Simulation summary

| Crystal | System | Theory | Remark | Result |
|---|---|---|---|---|
| amorphous In-Zn oxide (In:Zn = 1:1) | In atom (bonded to 5 O and 1 H; to 6 O without the defect; 1.90 Å from the defect) at an O vacancy with one H 2.0 Å away (charge -1; as H on metal; the missing O was bonded to 3 In and 1 Zn; the metals nearest to the vacant site are Zn at 1.5 Å, In at 2.0 Å, In at 2.3 Å, In at 2.8 Å and In at 3.0 Å) | r²SCAN | not checked against measurements; a learned potential made the glass; it may ionize in a larger cell; metals trap two of the electrons, and in HSE06 such forms are almost never as stable as charge +1; without the cell's charged background, about 0.2 eV higher per unit of positive charge; with the core hole its sign may differ | initial-state In 1s binding-energy shift (relative to its element's mean in the defect-free film) 0.56 eV; initial-state In 1s binding-energy shift (relative to the same atom without the defect) 0.58 eV |
| baddeleyite (zirconium dioxide) | F-Hf pair (F<sub>i</sub>–Hf<sub>Zr</sub>), charge -1, atom: Hf with 7 O at 2.05 to 2.26 Å, part of the defect | r²SCAN | - | Bader charge of Hf (ground state) 2.64 e |
| one H atom on free-standing monolayer h-BN with a 21.8° tilt boundary of pentagons and heptagons, with B-B bonds | the relaxed defect's two sides differ, and one is called the upper, where it lands from below | rev-vdW-DF2 on r2SCAN+rVV10 geometries | - | net spin moment 1 μB |
| hydroxylated m-HfO<sub>2</sub>(-111) with 2.3 terminal OH, 2.3 bridging OH and 2.3 H<sub>2</sub>O per nm² | surface Hf atom (bonded to 7 O, and to O of the adsorbate; 2.3 Å below the adsorbate-free surface's top heavy atom) beside adsorbed atomic O, coverage 0.76 per nm² | HSE06 ΔSCF on r2SCAN+rVV10 geometries | its lab check passed, but had no case like this; less sure for a transition metal in a compound | core-level Hf 4f7/2 binding-energy shift (relative to the substrate's own line) 0.31 eV |